First-principles data

## Ru2GeSi (#4)
MACE-MPA-0 (machine-learned potential) results
V/N: 13.9 Å³/atom

## NaAuSe (#63)
PET-MAD-S 1.6 (machine-learned potential) results
V/N: 25.4 Å³/atom

## CaScSb2 (#139)
PBEsol results
V/N: 27.0 Å³/atom

## Mo5Ni4 (I4/mmm), +1% uniaxial strain along [110]
PET-OMat-S (machine-learned potential) results
V/N: 13.5 Å³/atom